Within rev-vdW-DF2, In3GaTeSe2S in P2/m is found to have a theoretical E$_{gap}$ of 0.17 eV. Within SCAN, M'-lutetium orthotantalate is found to have a theoretical E$_{gap}$ of 4.50 eV.